Crystal; Symmetry; Case; Method; Remark; Result
ScNiZnSn; F-43m; -; r2SCAN; -; line resistivity at 8 nm linewidth and 300 K (square cross-section, r2SCAN) 43.0 μΩ cm
RaLa2ZnTe5; I4/mcm; temperature: 300; Boltzmann equation in r2SCAN; -; "κl,avg (300 K, phonon BTE, r2SCAN) 0.55 W/m-K; smallest principal value of the lattice thermal conductivity tensor at room temperature from the Boltzmann transport equation with r²SCAN 0.51 W/m-K; κph anisotropy ratio (max/min, 300 K, r2SCAN-BTE) 1.11; mean relative spectral width of the phonon modes at room temperature from Boltzmann transport theory at the r²SCAN level 4.47 %; wave-like tunneling fraction of the lattice thermal conductivity at room temperature from the Boltzmann transport equation with r2SCAN 28.24 %"
Zn3Si2O7; C2221; -; r2SCAN; -; formation enthalpy -2.31 eV/atom
CsCo2As2; I4/mmm; -; r2SCAN; -; bulk modulus B 53 GPa
LiMgCuSn; F-43m; temperature: 300; Boltzmann equation in PET-MAD, on a structure that the potential relaxed and DFT didn't; -; "wave-like tunneling fraction of κL at room temperature from the Boltzmann transport equation with a machine learning potential 6.10 %; MLIP-BTE ratio of four-phonon to total scattering for heat-conducting modes at room temperature 13.2 %; phonon mean free path at which the normalized cumulative κL reaches 0.5 (BTE with an MLFF, T = 300 K) 8.7 nm; κph(300 K) along a from Boltzmann transport with a machine-learned force field 3.45 W/m-K; phononic thermal conductivity κph parallel to the crystallographic b axis at room temperature from the BTE with a machine learning potential (MLP) 3.45 W/m-K; κL,c(300 K) from MLIP + phonon BTE 3.45 W/m-K"
Sc4HfTiN6; C2; -; r2SCAN, for the best-conducting or the mean polarisation; above a zero of ε1 at 1.93 eV that is too damped to count; energy ħω_pl of the lowest plasma resonance (highest-conductivity or mean polarisation) 14.36 eV
CsIn2SbAs; R-3m; (01-18) surface; r2SCAN+rVV10; -; surface energy σ 0.33 J/m^2
Ni2GaAs; Pmc21; -; r2SCAN; -; formation enthalpy -0.33 eV/atom